Simulation summary

With r2SCAN-D4/SMD//B3LYP-D4 with 12 explicit outer waters, we obtain for the reaction [MoO2(OH)2(H2O)] + C2H5NO2 ⇌ [MoO2(C2H4NO2)(OH)(H2O)] + H2O in aqueous solution (ligand, in any protonation state: glycinate) (remark: not checked against measurements, and ωB97M-V/SMD's mean absolute error on binding constants is 1.8 log units) a base-10 logarithm of the equilibrium constant at 25 °C of -0.4.

Calculations on CO adsorbed on the clean Mo(110) surface (coverage 0.89 per nm², intact) with RPA@PBEsol//r2SCAN+rVV10 (remark: not checked against measurements) yield an adsorption energy E_ads (negative = exothermic) of -1.42 eV.

Calculations on the gas-phase dissociative electron attachment e⁻ + Al(CH2tBu)Cl2 → Al(CH2tBu)Cl + Cl⁻ with B2GP-PLYP-D3(BJ)//ωB97X-D3(BJ) (remark: not checked against measurements) yield a thermodynamic threshold (T = 0 K) of 1.51 eV.

Calculations on an O atom (bonded to 2 In and 2 Ga; 2.79 Å from the defect) at an O vacancy (charge +2; the missing O was bonded to 1 In, 1 Ga and 1 Zn; nearest metals Ga at 2.3 Å, In at 2.5 Å, Zn at 2.7 Å, Ga at 2.7 Å and Ga at 3.2 Å) in non-crystalline InGaZnO4 with DFT-r2SCAN (remark: such values missed their lab check; a learned potential made the glass) yield a ¹⁷O C_Q of -3.40 MHz and an EFG tensor asymmetry of 0.69.